* GeZrO4 in P4/nbm, #125: GGA-PBE E_f -2.5 eV per atom
* Cs2SnF6 in Fm-3m, #225: PBE0@PBE computed minimum direct energy gap 8.891 eV
* CsCl-type LaHg, (001) plane strained biaxially by +3%: PBEsol+SOC lowest Γ-point phonon frequency excluding acoustic modes (imaginary reported as negative) 76.26 1/cm
* BaPbTi2O6 in Pmm2, #25: GGA-PBE computed band gap 2.0 eV
* NbMo3 in Cmmm, #65: GGA-PBE average DOS within approximately ±0.2 eV of the Fermi level 0.513 states/eV per atom, Fermi-surface average of vF 6.753 10⁵ m/s, Hill-averaged shear modulus GH 102.1 GPa, VRH-averaged elastic modulus E 267.8 GPa, Drude plasma energy ħω_p averaged over directions 7.253 eV, orientationally averaged ρλ figure of merit 7.927 10⁻¹⁶ Ω m²
* L12 AuCu3 in Pm-3m, #221: DFT-LDA average DOS within approximately ±0.2 eV of the Fermi level 0.279 states/eV per atom
* Zn2PI in P3m1, #156: MACE-MPA-0+D3(BJ) (machine-learned potential) E_f -0.4 eV per atom
* CsO in Immm, +3% uniaxial strain along [001]: HSE06@PBE computed band gap 3.4 eV
* cubic SrHfO3 in Pm-3m, #221: r2SCAN meta-GGA (remark: without LO-TO splitting) highest Γ-point phonon frequency 595 1/cm
* In2GaAlAs4 in Pmm2, #25: DFT-LDA average volume per atom 25 A^3/atom
* WZrS2Se2 in P3m1, #156: PET-OMat-S (machine-learned potential) (remark: doubtful: it includes the strain energy of another functional's geometry) E_f -0.9 eV per atom
* Hf3Co3GeSi2 in P-6, on the lattice of Ti3Co3GeSi2: rVV10 computed band gap 0.0 eV